Simulation summary

| crystal | symmetry | system | theory | remark | mean electron mass [m_e] |
|---|---|---|---|---|---|
| Sn4TeS7 | P3m1 | +3% biaxial strain in the (0001) plane | HSE06+D3(BJ) | - | 0.46 |
| C2ClNO | P-1 | - | r2SCAN+D3(BJ) | - | 3.20 |
| ordered Ga₀.₇₅Al₀.₂₅Se₀.₆₂₅S₀.₃₇₅ | P3m1 | under biaxial strain of +3% in the (0001) plane, other dimensions fixed | rev-vdW-DF2 | - | 0.13 |
| polar orthorhombic zirconium dioxide | - | - | HSE06 | doubtful | 2.10 |
| GeO₈ScSiTa | I4̄m2 | +1.6% (001) biaxial strain | PBEsol | - | 2.03 |
| Br₂I₂OW | P1̄ | P1̄ ordering, 71% unlike pairs | LDA | doubtful: the gap is so narrow that the bands may be inverted | 0.36 |
| LiNaS₂Zn | P3m1 | +1.5% (0001) biaxial strain | TASK | - | 0.29 |
| Mg₇PbS₆Se₂ | P3m1 | - | LDA | - | 1.23 |
| CdO₇Si₂Sn | C2 | - | PBEsol | - | 0.35 |
| As₂Li₃Lu | P3̄m1 | - | r2SCAN+SOC | - | 0.33 |
| potassium fluoride (KF) | Fm3̄m | - | PBEsol | - | 0.54 |
| selenium monosulfide (SeS) | P1 | +2% (001) biaxial strain | GLLB-SC | doubtful | 1.26 |
| HfS₄Sn | C2/m | - | r2SCAN+D3(BJ) | - | 0.47 |
| Br₆PdS₂ | P1̄ | - | SCAN+rVV10 | doubtful | 0.81 |
| CdMg₂S₂Te | Cmc2₁ | under biaxial strain of +4.5% in the (001) plane, other dimensions fixed | r2SCAN | - | 0.22 |
| C₂₀H₁₆Cl₄Cu₄P₄ | P1̄ | - | HSE06+D3(BJ) | doubtful | 3.11 |
| 1T-hafnium diselenide | - | under uniaxial strain of +3% in the [0001] direction | HSE06+D3 | - | 0.46 |
| AgInGeSe4 | I-4 | - | PBEsol | - | 0.09 |
| ordered WSe₀.₇₅Te₁.₂₅ | Cm | - | rev-vdW-DF2 | - | 0.47 |
| ordered Mg₀.₅Zn₀.₅CN₂ | R3̄m | - | LDA | - | 0.83 |
| Ca2AsI | P3m1 | - | PBEsol+D3(BJ)+SOC | - | 0.74 |
| AsB₂Sb | Cm | uniaxial ε_[100] = +3%, ε_⊥ = 0 | WC | - | 0.28 |
| p-chloranil (C₆Cl₄O₂) | - | - | r2SCAN+rVV10 | doubtful | 3.57 |
| AuC₂KN₂ | R3̄m | - | TASK | - | 0.99 |